Simulation summary

- (101)-oriented α-cristobalite SiO2 with a single-silanol surface concentration of 4.9 × 10¹⁴ cm⁻², F atom (in F5W; bonded to W; accepting an H bond from O; one of 5 alike) of the adsorbed product of the step O-H* + WF6 → O-WF5* + HF, surface coverage 0.61 nm⁻²: r2SCAN on r2SCAN+rVV10 geometries (remark: the product may have lower forms; less sure, as electrons probably drifted into a level that the hole pulls down) Bader charge on F in the core-hole state, including the charge of the hole 0.05 e, adsorbate's uptake of Bader electrons in response to core ionisation (overstates the charge transfer) 0.18
- Ru(0001), with a quarter layer of O in hcp hollows (2×2), F atom (in FN; bonded to N) of reacted NF3 (split into FN (on Ru) and 2 × F (on Ru)), coverage 0.99 per nm²: r2SCAN on r2SCAN+rVV10 geometries (remark: other products may be lower) ground-state Bader charge of F -0.31 e, Bader charge on F in the core-hole state, including the charge of the hole 0.12 e, adsorbate's uptake of Bader electrons in response to core ionisation (overstates the charge transfer) 0.79
- bare Si(100) p(2×2) surface with tilted dimers, F atom (in F3S; bonded to S; F-S 1.75 Å; one of 2 alike) of reacted SF6 (split into F3S (on Si) and 3 × F (on Si)), surface coverage 0.85 nm⁻²: r2SCAN on r2SCAN+rVV10 geometries (remark: other products may be lower) ground-state Bader charge of F -0.67 e, Bader charge on F in the core-hole state, including the charge of the hole 0.01 e, adsorbate's uptake of Bader electrons in response to core ionisation (overstates the charge transfer) 0.24, difference between the highest and lowest initial-state F 1s shifts of like atoms 0.16 eV
- (111) surface of TiN with a full oxygen overlayer where the next nitrogen layer would lie and hydrogen on every third oxygen atom, F atom (bonded to Ti of the surface; accepting an H bond from O) of reacted NF3 (split into F2N (on Ti) and F (on Ti)), surface coverage 1.08 nm⁻²: r2SCAN on r2SCAN+rVV10 geometries (remark: an idealized termination; other products may be lower) ground-state Bader charge of F -0.65 e, Bader charge on F in the core-hole state, including the charge of the hole 0.01 e, adsorbate's uptake of Bader electrons in response to core ionisation (overstates the charge transfer) 0.42
- O-covered Ir(111) (0.25 ML, fcc sites, 2×2), F atom (bonded to Ir of the surface) of adsorbed atomic F, surface coverage 0.98 nm⁻²: r2SCAN on r2SCAN+rVV10 geometries ground-state Bader charge of F -0.57 e, Bader charge on F in the core-hole state, including the charge of the hole 0.01 e, adsorbate's uptake of Bader electrons in response to core ionisation (overstates the charge transfer) 0.42
- α-gallium mononitride, defect pair of a F substitutional on N and a P substitutional on N, charge 0, atom: F with 3 Ga at 1.91 to 2.46 Å, part of the defect: r2SCAN ground-state Bader charge of F -0.83 e
- a-Al2O3 (7.2 OH/nm²), F atom (bonded to Al of the surface; accepting an H bond from O) of reacted F2 (split into 2 × F (on Al)), surface coverage 0.90 nm⁻²: r2SCAN on r2SCAN+rVV10 geometries (remark: one small patch, and a learned potential made the glass; the surface is metastable, as it has a lower form; other products may be lower) ground-state Bader charge of F -0.84 e, Bader charge on F in the core-hole state, including the charge of the hole 0.00 e, adsorbate's uptake of Bader electrons in response to core ionisation (overstates the charge transfer) 0.13
- adsorbate-free Mo(110), F atom (bonded to 3 Mo of the surface) of the adsorbed product of the step WF6 → WF5* + F*, surface coverage 0.89 nm⁻²: r2SCAN on r2SCAN+rVV10 geometries (remark: the product may have lower forms) ground-state Bader charge of F -0.74 e, Bader charge on F in the core-hole state, including the charge of the hole -0.08 e, adsorbate's uptake of Bader electrons in response to core ionisation (overstates the charge transfer) 0.38
- clean NiSi(010) slab (Miller indices referred to the Pnma cell with b shortest), F atom (bonded to W; F-W 1.87 Å) of intact adsorbed WF6, surface coverage 0.89 nm⁻²: r2SCAN on r2SCAN+rVV10 geometries (remark: the thin slab distorts; the surface is metastable, as it has a lower form; partly dissociated, with a bond stretched by over 18%; at best metastable, as a reacted form is lower) ground-state Bader charge of F -0.59 e, Bader charge on F in the core-hole state, including the charge of the hole 0.03 e, adsorbate's uptake of Bader electrons in response to core ionisation (overstates the charge transfer) 0.85
- NiAl(110) (clean surface), F atom (in CF; bonded to C) of reacted CF2 (split into CF (on Al and Ni) and F (on Al)), surface coverage 1.08 nm⁻²: r2SCAN on r2SCAN+rVV10 geometries (remark: other products may be lower) ground-state Bader charge of F -0.65 e, Bader charge on F in the core-hole state, including the charge of the hole 0.00 e, adsorbate's uptake of Bader electrons in response to core ionisation (overstates the charge transfer) 0.74
- bare Rh(111), F atom (in F5Mo; bonded to Mo, and to Rh of the surface; F-Mo 2.04 Å, F-surface Rh 2.23 Å; one of 2 alike) of the adsorbed product of the step MoF6 → MoF5* + F*, coverage 1.01 per nm²: r2SCAN on r2SCAN+rVV10 geometries (remark: the product may have lower forms) ground-state Bader charge of F -0.65 e, Bader charge on F in the core-hole state, including the charge of the hole -0.03 e, adsorbate's uptake of Bader electrons in response to core ionisation (overstates the charge transfer) 0.61
- copper dialuminide (CuAl2) in I4/mcm, F interstitial, lowest-energy site, F coordinated by 2 Al: r2SCAN QTAIM atomic charge q(F) -1.02 e, fluorine atomic volume V from Bader partitioning 10.7 Å^3
- β-Si3N4(0001) surface with 6.0 NH2 and 6.0 NH groups per nm², F atom (bonded to N of the surface) of reacted F2 (split into FH2N (with NH2 from the slab, with no bond to the surface) and F (on Si)), surface coverage 0.67 nm⁻²: r2SCAN on r2SCAN+rVV10 geometries (remark: other products may be lower) ground-state Bader charge of F -0.41 e
- indium gallium zinc oxide (InGaZnO4) in P2/m, defect pair of an Al substitutional on Zn and a F interstitial, Ga and Zn ordered in rows, charge 0, atom: F with 1 Al at 1.83 Å, 1 Ga at 1.90 Å, 1 Zn at 2.11 Å and 3 O at 2.28 to 2.33 Å, part of the defect: r2SCAN ground-state Bader charge of F -0.83 e
- adsorbate-free W(110), F atom (in F3Si; bonded to Si, and to W of the surface; one of 2 alike) of reacted SiF4 (split into F3Si (on W) and F (on W)), surface coverage 0.88 nm⁻²: r2SCAN on r2SCAN+rVV10 geometries (remark: other products may be lower) ground-state Bader charge of F -0.86 e, Bader charge on F in the core-hole state, including the charge of the hole -0.10 e, adsorbate's uptake of Bader electrons in response to core ionisation (overstates the charge transfer) 0.53
- additional F atom in a-W2N, in one cell, at the most stable site, with nearby atoms W 2.14, W 2.29, N 2.39, W 2.51, W 2.61, W 2.70 Å away: r2SCAN (remark: a most stable site has a host atom moved to another place, and a lower one may have been missed; a learned potential made the glass) atoms-in-molecules (AIM) net charge on the F atom -0.79 e, est. partial vol. of F 6.4 Å^3, maximum host-atom displacement (N atom) 2.37 Å
- pristine monoclinic HfO2(001), F atom (in F5W; bonded to W, and to Hf of the surface; F-W 2.12 Å, F-surface Hf 2.10 Å) of reacted WF6 (split into F5OW (with O from the slab, on Hf) and F (on Hf)), surface coverage 0.95 nm⁻²: r2SCAN on r2SCAN+rVV10 geometries (remark: the surface is metastable, as it has a lower form; other products may be lower) ground-state Bader charge of F -0.74 e, Bader charge on F in the core-hole state, including the charge of the hole -0.01 e, adsorbate's uptake of Bader electrons in response to core ionisation (overstates the charge transfer) 0.30
- 4H-carborundum, defect pair of a F substitutional on C and a N substitutional on C, 4H polytype, charge 0, on the C site with 4 Si at 1.89 Å and the C site with 4 Si at 1.88 to 1.90 Å, atom: F with 2 Si at 1.64 to 1.98 Å, part of the defect: r2SCAN ground-state Bader charge of F -0.97 e
- cubic yttrium(III) oxide in Ia-3, defect pair of a F substitutional on O and a H interstitial, charge 0, atom: F with 4 Y at 2.34 to 2.55 Å and 4 O at 2.87 to 2.93 Å, part of the defect: r2SCAN ground-state Bader charge of F -0.87 e
- an extra F atom in amorphous Ta4N5, in one cell, at the highest saddle of the easiest endless path, with nearby atoms Ta 2.00, Ta 2.15, N 2.16, N 2.21 Å away: r2SCAN (remark: a learned potential made the glass) atoms-in-molecules (AIM) net charge on the F atom -0.76 e, est. partial vol. of F 7.3 Å^3, maximum host-atom displacement (N atom) 0.59 Å
- clean (001)-oriented C54 TiSi2 surface, F atom (bonded to W, and to Ti of the surface; F-W 2.15 Å, F-surface Ti 1.94 Å) of intact adsorbed WF6, surface coverage 0.64 nm⁻²: r2SCAN on r2SCAN+rVV10 geometries (remark: the thin slab distorts; the surface is metastable, as it has a lower form; at best metastable, as a reacted form is lower) ground-state Bader charge of F -0.70 e, Bader charge on F in the core-hole state, including the charge of the hole -0.03 e, adsorbate's uptake of Bader electrons in response to core ionisation (overstates the charge transfer) 0.56